Ca₃Ta₄N₈ (calcium tantalum nitride) (space group R-3m, no. 166) by DFT-r2SCAN -> energy width ΔE of the transparent range above the lowest plasmon resonance 0.82 eV, width of the energy window where the principal components of Re ε differ in sign 0.09 eV, C* (CIE L*C*h) 15, L* colour parameter 54, a* (redness/greenness) -4, b* -14
Gd6WO12 (space group R-3) by HSE06, on the structure from r2SCAN -> high-frequency dielectric constant (HSE06) 4.14
NpWO₆ (neptunium tungsten oxide) (space group P4, no. 75) by r2SCAN+U -> average volume per atom 15 Å³ per atom
Na₂MgNb₄O₈ (sodium magnesium niobium oxide) (space group R-3m, no. 166), gap: G0W0 by G₀W₀@r2SCAN -> calculated G0W0 direct quasiparticle gap 2.57 eV
PbYBiZrO₆(113) surface (space group P4bm, no. 100) by r2SCAN+rVV10 (remark: may be polar) -> E_surf 0.8 J/m^2
intermetallic CsAu₄Ga₄ (space group I4/m, no. 87) by DFT-r2SCAN -> modulus of elasticity in shear 30 GPa, modulus of elasticity 79 GPa
YBiTe (space group P3m1) by r2SCAN+rVV10 -> bulk modulus B_0 32 GPa
K2InAlSn4 (space group Cc), (111) surface by r2SCAN+rVV10 (remark: may be polar) -> E_surf 0.6 J/m^2
BaLaSbTe (space group P4/mmm), temperature: 300 by Boltzmann equation in PET-MAD, on a structure that the potential relaxed and DFT didn't -> mean phonon thermal conductivity κ_ph at 300 K from the Peierls-Boltzmann equation with a learned interatomic potential 4.77 W/m·K, MLIP-BTE lattice thermal conductivity κ_L in the best-conducting direction at 300 K 5.29 W/m·K, phonon thermal conductivity κ_ph in the direction where it is lowest, from the Boltzmann equation with an ML potential at 300 K 3.73 W/m·K, MLIP-based Boltzmann-transport lattice thermal conductivity anisotropy (highest/lowest direction) at 300 K 1.42, orientation-averaged phonon thermal conductivity at 300 K excluding phonon-isotope scattering (BTE with MLIP force constants) 4.81 W/m·K, mean relative phonon linewidth at 300 K (BTE, machine-learning potential) 2.60 %
W5SbO18(NO2) (space group C2) by r2SCAN+U -> theoretical density 6.44 g/cm^3
YAl₃(BO₃)₃(OH)₃ (space group Cc, no. 9) by r2SCAN+rVV10 -> average volume per atom 8 Å³ per atom
alpha-PbO2-type MnF₂(001) surface by DFT-r2SCAN -> E_surf 0.6 J/m^2